First-principles data

r²SCAN on r²SCAN+rVV10 geometries run on clean β-Si3N4(10-10) surface, C atom (in CH3In; bonded to 3 H and In) of reacted InMe3 (split into CH3In (on N) and 2 × CH3 (on Si)), θ = 0.76 nm⁻² (remark: other products may be lower) finished: initial-state Bader charge of C (no core hole) = -0.38 e, Bader charge of C with the core hole (hole charge included) = -1.22 e, Bader electrons gained by the adsorbate upon core-hole creation (overestimates the charge transfer) = 0.34